{"formula": "Ni3Zn2Ge", "sg": "Cmmm, no. 65", "xc": "r²SCAN", "reflectance (450 nm) [%]": 39, "reflectance (550 nm) [%]": 47, "reflectance (633 nm) [%]": 52, "reflectance (650 nm) [%]": 53}
{"formula": "C5H9DyN2O8", "sg": "C2221, no. 20", "xc": "r2SCAN+rVV10", "formation energy [eV per atom]": -1.10}